With PBEsol, we obtain for Si: silicon with 1 C, 2 O and 2 H added, structure 70e702 an energy change from the start of -0.02 eV.
Calculations on HfO2: polar orthorhombic HfO2 with 1 C and 3 Si added, and 3 Hf removed, structure ec0b31 with PBEsol yield an energy change from the start of -0.22 eV.